Simulation summary

With r²SCAN, we obtain for Ba3CaTe4 in Cmmm (remark: doubtful) a CBM effective mass of 0.39 m_e.

Calculations on PtLiZn in I4mm (on the lattice of PtAuZn) with LDA yield a near-Fermi-level density of states (DOS, window half-width ≈ 0.2 eV) of 0.257 states/eV per atom and an average Fermi velocity of 8.526 10⁵ m/s.